Si on C's site near the interface of SiO2 on 4H-SiC(11-20), 2.0 Å into the 4H-SiC from interface 1, at a site bonded to 4 Si; TASK (remark: one site in one model; includes a wider rearrangement of the stack; the same calculation in HSE06 missed its lab check); defect effective U parameter centered on charge state +1 -0.12 eV; defect effective U parameter centered on charge state 0 2.70 eV; defect effective U parameter centered on charge state -1 0.16 eV